Computed values

When ordered InGa$_{0.5}$Al$_{0.5}$O$_{3}$ (R3) ((0001)-plane biaxial strain: +3%, cell clamped out of plane) is calculated with DFT-PBEsol, the electron effective mass is 0.20 electron masses.